Calculated properties

Mg₄ZnGa (P4/mmm), +3% uniaxial strain along [100], other dimensions held
functional: optB88-vdW
density of states within about 0.2 eV of the Fermi level: 0.384 states/eV per atom

Ti2Cr2C3N (R-3m)
functional: MACE-MPA-0 (machine-learned potential)
bulk modulus: 269 GPa

ordered PbSnS₁.₅Te₀.₅ (Cm)
functional: LDA
remark: doubtful: it includes the strain energy of another functional's geometry
formation energy: -0.5 eV per atom

In5AlP4As2 (P3m1)
functional: PBEsol
calculated band gap: 0.3 eV

CdMg₂SSe₂ (Imm2)
functional: r²SCAN
formation energy: -1.3 eV per atom

Ca₄Co₃Ir₃Pb₂ (R-3m)
functional: r²SCAN
lattice constant a: 5.491 Å
lattice constant c: 27.09 Å
density: 9.356 g/cm³
mean distance to the nearest neighbour: 2.859 Å
shortest distance from Ca to its first shell of neighbours: 3.035 Å
longest distance from Ca to its first shell of neighbours: 3.511 Å

CsYbBr₃ (Pm-3m)
functional: PBEsol
bulk modulus: 26 GPa

BaEuAg₂Cu₂Ge₄ (C222), -1% uniaxial strain along [001]
functional: HISS
density of states within about 0.2 eV of the Fermi level: 0.287 states/eV per atom
spin polarisation near the Fermi level: 0.93 %
largest spin moment on one atom: 6.966 μB

beta-trigermanium tetranitride (P6₃/m), +3.6% shear strain between [1-100] and [11-20]
functional: HSE06
remark: doubtful: two programs disagree under PBEsol
hole mass (harmonic mean over directions): 7.653 m_e

Ni2Ag2In5Bi (P3m1), +3% biaxial strain in the (0001) plane, other dimensions held
functional: HSE06
calculated band gap: 0.0 eV

CBr₂OS (P2₁/c)
functional: rMS-RPBEl
hole mass (harmonic mean over directions): 3.026 m_e

auric chloride (P2₁/c), +1% biaxial strain in the (001) plane
functional: HSE06+D3
calculated smallest direct gap: 2.723 eV

AuCd₂GaS₄ (I-42m), on the lattice of AgCd2GaS4
functional: HSE06
calculated smallest direct gap: 1.411 eV
hole mass (harmonic mean over directions): 0.539 m_e

HfPtSSe₃ (Pm)
functional: MACE-MPA-0+D3(BJ) (machine-learned potential)
volume: 22 Å³ per atom

CuNiO₂ (C2/m), spins up-up-down
functional: HSE06
remark: doubtful
energy relative to the parallel start: 53.95 meV per Ni atom

RaSnCl₆ (R-3)
functional: r²SCAN
elastic constant C13: 17.22 GPa
elastic constant C33: 67.48 GPa
elastic constant C44: 14.29 GPa
Poisson's ratio (Hill average): 0.281
longitudinal speed of sound in a polycrystal: 3.065 km/s
transverse speed of sound in a polycrystal: 1.691 km/s